Calculated properties

crystal & symmetry & functional & remark & current spin polarization along the optimal direction [%] & maximum altermagnetic splitting ΔE$_{max}$ [eV] & mean altermagnetic band splitting [eV] \\
\hline
titanium oxide Ti$_2$O$_3$ & Pbcn, no. 60 & r²SCAN+U & not an altermagnet & 0.00 & 0.00 & 0.000 \\
lithium iron titanium oxide Li$_5$Fe$_3$Ti$_2$O$_{10}$ & P1, no. 1 & r²SCAN+U & - & 0.00 & 0.00 & 0.000 \\